Simulation summary

According to r²SCAN+SOC, Al$_9$CuRh$_2$ [P$\bar{3}$m1, no. 164] has a N(E) within ~0.4 eV of E$_F$ of 0.410 states/eV per atom.
At the BEEF-vdW level, N$_6$Ta$_3$TiV$_2$ [R32, no. 155] (lattice parameters set to TiTa$_3$Nb$_2$N$_6$ values) shows a N(E) within ~0.4 eV of E$_F$ of 0.407 states/eV per atom.
At the HISS+SOC level, Ti2WMoS2Se6 [Pmm2] (+1% biaxial strain in the (010) plane) shows a N(E) within ~0.4 eV of E$_F$ of 0.234 states/eV per atom.
At the LDA level, Cd3AlB8 [P6/mmm] shows a N(E) within ~0.4 eV of E$_F$ of 0.186 states/eV per atom.
According to SOGGA11, C$_6$Hf$_4$NbV [C2/m, no. 12] has a N(E) within ~0.4 eV of E$_F$ of 0.306 states/eV per atom.
Experimentally, Au (Fm-3m) has a plasma energy of 9 eV (approximate, Drude plasma energy). According to PBEsol, face-centered cubic gold has a N(E) within ~0.4 eV of E$_F$ of 0.285 states/eV per atom, a ħω_p (directional average) of 8.930 eV and a direction-averaged resistivity scaling figure of merit (ρ$_{0λ}$) of 8.359 10⁻¹⁶ Ω m².
According to SOGGA, Ag$_4$AuCu [C2/m, no. 12] has a N(E) within ~0.4 eV of E$_F$ of 0.259 states/eV per atom.
According to LDA, Mo$_3$S$_6$Te$_2$Ti [P3m1, no. 156] (+1.5% isotropic strain within the (0001) plane) has a N(E) within ~0.4 eV of E$_F$ of 0.224 states/eV per atom, a ΔE vs. the undeformed cell of 6.323 meV atom⁻¹ and a ⟨σ$_∥$⟩ (tension positive) of 3.520 GPa.
According to r²SCAN+SOC, PtTi$_2$ [C2/m, no. 12] has a N(E) within ~0.4 eV of E$_F$ of 0.645 states/eV per atom.
At the WC level, Ru4Al3Ge [Im-3m] shows a N(E) within ~0.4 eV of E$_F$ of 0.632 states/eV per atom.
At the LDA level, YTa3Al8 [R3m] shows a N(E) within ~0.4 eV of E$_F$ of 0.466 states/eV per atom.
At the HSE12 level, AgInLa$_6$Zn$_4$ [I4/mmm, no. 139] (under uniaxial strain of +2.4% in the [001] direction) shows a N(E) within ~0.4 eV of E$_F$ of 0.751 states/eV per atom.
At the MN15-L level, IrO$_4$Ru [Cmmm, no. 65] shows a N(E) within ~0.4 eV of E$_F$ of 0.431 states/eV per atom.
At the PBEsol level, FeMnRu$_4$Ta$_2$ [I4/mmm, no. 139] shows a N(E) within ~0.4 eV of E$_F$ of 0.875 states/eV per atom, a spin polarisation of the electronic states near the Fermi level of -8.52 %, a Hill shear modulus of 104.0 GPa, a polycrystalline Young's modulus (Hill) of 273.6 GPa, a maximum phonon frequency at Γ (simulation cell) of 257.3 cm-1 and a largest single-site spin moment (m$_{max}$) of 3.266 μ_B.
At the GFN1-xTB (tight binding) level, NbS$_4$W [P2/m, no. 10] shows a N(E) within ~0.4 eV of E$_F$ of 0.636 states/eV per atom and a maximum phonon frequency at Γ (simulation cell) of 398.0 cm-1.
According to BLYP, Co$_8$NiRh [P4/m, no. 83] has a N(E) within ~0.4 eV of E$_F$ of 1.270 states/eV per atom, a spin polarisation of the electronic states near the Fermi level of -64.22 % and a largest single-site spin moment (m$_{max}$) of 1.731 μ_B.
At the PBEsol level, Ir$_3$Mo [P6$_3$/mmc, no. 194] shows a N(E) within ~0.4 eV of E$_F$ of 0.628 states/eV per atom.
At the r2SCAN level, YSc3Ge4 [Cm] shows a N(E) within ~0.4 eV of E$_F$ of 0.479 states/eV per atom, a maximum phonon frequency at Γ (simulation cell) of 252.3 cm-1 and a mixing enthalpy with respect to Cmcm ScGe and Cmcm YGe of 25.79 meV atom⁻¹.
At the HSE06 level, GePt$_3$Si [Cmcm, no. 63] shows a N(E) within ~0.4 eV of E$_F$ of 0.294 states/eV per atom and a maximum phonon frequency at Γ (simulation cell) of 363.6 cm-1.
At the r2SCAN level, AlGa$_2$N$_2$P [P3m1, no. 156] shows a N(E) within ~0.4 eV of E$_F$ of 0.051 states/eV per atom.
According to OFR2, Sc5Nb2O12 [C2/m] has a N(E) within ~0.4 eV of E$_F$ of 0.064 states/eV per atom.
According to LDA, half-Heusler MgPtSb [F-43m] has a N(E) within ~0.4 eV of E$_F$ of 0.417 states/eV per atom.
According to HSE06, CaZn2Si2 [I4/mmm] has a N(E) within ~0.4 eV of E$_F$ of 0.162 states/eV per atom.
According to HSE06, Pt2Rh3Au4 [Fmm2] (remark: doubtful) has a N(E) within ~0.4 eV of E$_F$ of 0.524 states/eV per atom and a mixing enthalpy with respect to I4/mmm Pt$_5$Au$_4$ and I4/mmm Rh$_5$Au$_4$ of -53.24 meV atom⁻¹.